formula & space group & case & method & remark & result & experimental value \\
\hline
TiCoSi & P-62m & -1.2% uniaxial strain along [11-20] & r²SCAN & - & DOS near E$_{F}$ (about ±0.2 eV) 0.625 states/eV per atom; energy relative to the unstrained structure 1.495 meV/atom; uniaxial stress (+ tensile, − compressive) -3.373 GPa & - \\
AgGa & R-3m & - & r²SCAN & - & DOS near E$_{F}$ (about ±0.2 eV) 0.328 states/eV per atom; Fermi-surface average of v$_{F}$ 11.40 10⁵ m/s; direction-averaged Drude plasma frequency 9.385 eV; ω$_{p}$ (basal plane) 10.06 eV; unscreened plasma frequency along c 7.861 eV; direction-averaged ρλ 7.551 10⁻¹⁶ Ω m² & - \\
TiHf$_{4}$Sc & No. 38 & biaxially strained by -1.2% in the (100) plane & HSE06 & - & DOS near E$_{F}$ (about ±0.2 eV) 0.491 states/eV per atom; energy relative to the unstrained structure 3.996 meV/atom; average in-plane stress (σ$_{xx}$ + σ$_{yy}$)/2 (tensile > 0) -2.573 GPa & - \\
Nb5Ru & P4/mmm & +1.6% uniaxial strain along [100] & r²SCAN+rVV10 & - & DOS near E$_{F}$ (about ±0.2 eV) 0.756 states/eV per atom & - \\
MnTi$_{4}$ & No. 87 & - & HSE03 & - & DOS near E$_{F}$ (about ±0.2 eV) 0.878 states/eV per atom & - \\
kotulskite (PdTe) & No. 194 & -1.2% strain applied along the [1$\bar{1}$00] axis & LDA & - & DOS near E$_{F}$ (about ±0.2 eV) 0.493 states/eV per atom; Fermi-surface average of v$_{F}$ 5.945 10⁵ m/s; energy relative to the unstrained structure 0.703 meV/atom; uniaxial stress (+ tensile, − compressive) -0.844 GPa & - \\
Al$_{4}$W$_{3}$Nb & No. 6 & - & HSE06 & - & DOS near E$_{F}$ (about ±0.2 eV) 0.312 states/eV per atom & - \\
Ga3Al2AsSb4 & R3m & -2.4% uniaxial strain along [0001], other dimensions held & LDA & - & DOS near E$_{F}$ (about ±0.2 eV) 0.050 states/eV per atom & - \\
Cr3Si-type SnMo$_{3}$ & - & biaxially strained by +1.6% in the (110) plane & PBEsol & - & DOS near E$_{F}$ (about ±0.2 eV) 0.610 states/eV per atom; energy relative to the unstrained structure 10.05 meV/atom; average in-plane stress (σ$_{xx}$ + σ$_{yy}$)/2 (tensile > 0) 6.075 GPa & - \\
1T-TaS$_{2}$ & No. 164 & biaxially strained by -1.2% in the (0001) plane & r²SCAN+D3(BJ) & - & DOS near E$_{F}$ (about ±0.2 eV) 0.463 states/eV per atom; Fermi-surface average of v$_{F}$ 5.615 10⁵ m/s; energy relative to the unstrained structure 3.637 meV/atom; average in-plane stress (σ$_{xx}$ + σ$_{yy}$)/2 (tensile > 0) -2.632 GPa & - \\
CsRbV2As4 & F-43m & - & HSE12s & - & DOS near E$_{F}$ (about ±0.2 eV) 0.452 states/eV per atom & - \\
D03-ordered AlFe$_{3}$ & - & biaxially strained by -1% in the (001) plane & HSE06 & - & DOS near E$_{F}$ (about ±0.2 eV) 0.416 states/eV per atom; spin polarisation in the vicinity of the Fermi level -44.59 %; highest spin moment of any atom 3.115 μ_B; energy relative to the unstrained structure -5.034 meV/atom; average in-plane stress (σ$_{xx}$ + σ$_{yy}$)/2 (tensile > 0) 2.491 GPa & unstrained AlFe3 (Fm-3m): ordered moment = 1.46 μB (for Fe, Fe II site, average) \\
TiNb2TaC3 & R3m & - & HSE06 & - & DOS near E$_{F}$ (about ±0.2 eV) 0.441 states/eV per atom & - \\
AlNb$_{2}$C MAX phase & - & - & TM & - & DOS near E$_{F}$ (about ±0.2 eV) 0.394 states/eV per atom & - \\
OsO2 & P42/mnm & +1.8% shear strain between [110] and [001] & HSE06 & - & DOS near E$_{F}$ (about ±0.2 eV) 0.183 states/eV per atom & - \\
L12 Pt3Sn & Pm-3m & - & optB88-vdW & - & DOS near E$_{F}$ (about ±0.2 eV) 0.309 states/eV per atom; Fermi-surface average of v$_{F}$ 2.919 10⁵ m/s & - \\
AlMn & No. 221 & - & WC & - & DOS near E$_{F}$ (about ±0.2 eV) 1.168 states/eV per atom; Fermi-surface average of v$_{F}$ 2.408 10⁵ m/s; spin polarisation in the vicinity of the Fermi level -62.21 %; highest spin moment of any atom 1.975 μ_B & AlMn (τ, P4/mmm): ordered moment = 1.94 μB (for Mn) \\
Rh$_{2}$W$_{3}$Ta & No. 65 & - & MGGAC & - & DOS near E$_{F}$ (about ±0.2 eV) 0.547 states/eV per atom & - \\
HfNiAs & P63/mmc & - & r²SCAN & - & DOS near E$_{F}$ (about ±0.2 eV) 0.535 states/eV per atom; Voigt–Reuss–Hill shear modulus 75.83 GPa; isotropic Young's modulus in the Voigt–Reuss–Hill (VRH) scheme 198.2 GPa; C$_{11}$ 309.9 GPa; C$_{12}$ 184.5 GPa; C$_{13}$ 96.41 GPa & - \\
V3In & Pm-3n & - & HSE06 & - & DOS near E$_{F}$ (about ±0.2 eV) 0.448 states/eV per atom; spin polarisation in the vicinity of the Fermi level -19.70 %; highest spin moment of any atom 0.560 μ_B & - \\
Co2NiAl & P4/mmm & - & mBEEF & - & DOS near E$_{F}$ (about ±0.2 eV) 0.468 states/eV per atom; Fermi-surface average of v$_{F}$ 3.056 10⁵ m/s; spin polarisation in the vicinity of the Fermi level -53.98 %; highest spin moment of any atom 1.597 μ_B & - \\
MoRu4Al3 & P4/mmm & - & HISS & - & DOS near E$_{F}$ (about ±0.2 eV) 0.216 states/eV per atom & - \\
Pd$_{5}$Mg & No. 65 & P = 4.5 GPa & MS2 & - & DOS near E$_{F}$ (about ±0.2 eV) 0.937 states/eV per atom & - \\
MoNbSe$_{3}$Te & No. 156 & biaxially strained by -3% in the (0001) plane, cell otherwise fixed & r²SCAN+D3(BJ) & - & DOS near E$_{F}$ (about ±0.2 eV) 0.520 states/eV per atom; energy relative to the unstrained structure 26.16 meV/atom; average in-plane stress (σ$_{xx}$ + σ$_{yy}$)/2 (tensile > 0) -6.569 GPa & - \\
VZrSi & No. 129 & in the unit cell of NbVSi & PBEsol & - & DOS near E$_{F}$ (about ±0.2 eV) 0.435 states/eV per atom; direction-averaged Drude plasma frequency 3.964 eV; ω$_{p}$ (basal plane) 4.275 eV; unscreened plasma frequency along c 3.255 eV; direction-averaged ρλ 14.27 10⁻¹⁶ Ω m²; in-plane ρ$_{0}$ × λ (⊥ c) 12.37 10⁻¹⁶ Ω m² & - \\
Ag$_{3}$CrS$_{4}$ & No. 215 & - & TASK & - & DOS near E$_{F}$ (about ±0.2 eV) 0.510 states/eV per atom; spin polarisation in the vicinity of the Fermi level 62.27 %; highest spin moment of any atom 2.305 μ_B & - \\
RuAl2 & Fm-3m & - & OFR2 & - & DOS near E$_{F}$ (about ±0.2 eV) 0.412 states/eV per atom; Fermi-surface average of v$_{F}$ 7.595 10⁵ m/s & - \\
Bi$_{2}$SnIn$_{2}$ & No. 12 & biaxially strained by -1% in the (100) plane & PBEsol & doubtful & DOS near E$_{F}$ (about ±0.2 eV) 0.486 states/eV per atom; energy relative to the unstrained structure 1.533 meV/atom & - \\
Al$_{3}$Cu$_{2}$NiY$_{3}$ & No. 189 & - & HSE06 & - & DOS near E$_{F}$ (about ±0.2 eV) 0.585 states/eV per atom & - \\
Ag$_{2}$RuW & No. 40 & - & PBEsol & - & DOS near E$_{F}$ (about ±0.2 eV) 0.617 states/eV per atom; Voigt–Reuss–Hill shear modulus 53.49 GPa; isotropic Young's modulus in the Voigt–Reuss–Hill (VRH) scheme 143.9 GPa; ν$_{VRH}$ 0.345; longitudinal wave speed c$_{L}$ in a polycrystal 4.131 km s⁻¹; polycrystalline transverse sound velocity 2.010 km s⁻¹ & - \\
GeSn & No. 187 & - & HSE06 & - & DOS near E$_{F}$ (about ±0.2 eV) 0.010 states/eV per atom & - \\
antiperovskite PtMn$_{3}$N & No. 221 & in the unit cell of Mn$_{3}$CuN & PBEsol & - & DOS near E$_{F}$ (about ±0.2 eV) 1.152 states/eV per atom; highest spin moment of any atom 0.000 μ_B & - \\